We ran r²SCAN and r²SCAN+rVV10 on tetragonal GaZn₂CuTe₄ (space group I-42m) and found that its electronic permittivity is 9.40, its ionic permittivity is 2.13, its refractive index is 3.07, its birefringence is 0.027, its reflectance below the gap is 0.258 and its electronic polarisability is 38.7 Å³ per formula unit.